{"formula": "SrZnS2O8", "sg": "R-3", "xc": "r²SCAN", "maximum phonon frequency [1/cm]": 1208, "frequency of the uppermost LO branch as q → 0 [1/cm]": 1207, "mean vibrational frequency [1/cm]": 479, "TD derived from the average phonon frequency [K]": 920, "widest phononic band gap [1/cm]": 338, "zero-point energy correction [meV/atom]": 89.1}